compound	symmetry	case	functional	remark	result
LiNbCoAl	P4/nmm	-	r2SCAN meta-GGA	-	density 5.722 g/cm³; mean distance to the nearest neighbour 2.566 Å
CrCo3	I4/mmm	-	GGA-PBEsol	doubtful	density of states within about 0.2 eV of the Fermi level 1.245 states/eV per atom; mean Fermi velocity 2.441 10⁵ m/s; spin polarisation near the Fermi level -21.40 %; largest spin moment on one atom 0.961 μB
ZrMnNi4Te6	Pm	-	rev-vdW-DF2	-	volume 22.5 Å³ per atom
Ti3MoPb2	Cmmm	-	SevenNet-l3i5 (machine-learned potential)	-	bulk modulus 88 GPa
TiCo3Pt5	Imm2	-	r2SCAN meta-GGA	-	formation energy -0.41 eV per atom
1T-niobium diselenide	-	uniaxial strain ε = +2.4% along [11-20]	r2SCAN+rVV10	-	density of states within about 0.2 eV of the Fermi level 0.626 states/eV per atom; mean Fermi velocity 4.375 10⁵ m/s; energy relative to the unstrained cell 4.612 meV/atom; uniaxial stress, positive in tension 2.802 GPa
TbPtC2	Amm2	uniaxial strain ε = +2% along [100]	PBEsol+U	-	magnetic moment 1.53 μB per atom
Ba2SrZr2TiO9	P-3m1	-	G0W0+BSE	-	binding energy of the lowest direct exciton 0.775 eV; energy of the lowest bright exciton 4.003 eV; refractive index at 589 nm with excitons 2.224
NbMo2CrN4	P3m1	P3m1 ordering, 14% unlike pairs	r2SCAN meta-GGA	-	density 8.367 g/cm³; mean distance to the nearest neighbour 2.133 Å; lattice constant a 2.845 Å; lattice constant c 22.25 Å
CaRhSe3	Cmcm	+2% biaxial strain parallel to (001)	MACE-MPA-0 (machine-learned potential)	-	volume 22.1 Å³ per atom
Y3MnO	P4/mbm	-	PET-OMat-S (machine-learned potential)	-	elastic constant C44 41.74 GPa; Poisson's ratio (Hill average) 0.312; longitudinal speed of sound in a polycrystal 4.592 km/s; transverse speed of sound in a polycrystal 2.399 km/s; elastic Debye temperature 284.5 K
CoCu2In3	P-3m1	-	GGA-PBEsol	-	elastic constant C33 180.0 GPa; elastic constant C44 28.70 GPa; Poisson's ratio (Hill average) 0.371; longitudinal speed of sound in a polycrystal 4.145 km/s; transverse speed of sound in a polycrystal 1.877 km/s; elastic Debye temperature 252.0 K
YTi2N3	I4/mmm	+1% biaxial strain parallel to (001)	GGA-PBEsol	doubtful: the average over energy may be far from the value at the Fermi level itself, and can even change the other way	density of states within about 0.2 eV of the Fermi level 0.404 states/eV per atom
Re5Ga	Cmmm	-	MACE-MPA-0 (machine-learned potential)	-	lowest optical phonon at the zone centre (negative if imaginary) -30.32 cm⁻¹
NpSeO5	-	free-standing 2D crystal	r2SCAN meta-GGA	-	largest spin moment on one atom 0.768 μB
IrNiSi	P4/nmm	P = 6 GPa	BEEF-vdW	-	density of states within about 0.2 eV of the Fermi level 0.791 states/eV per atom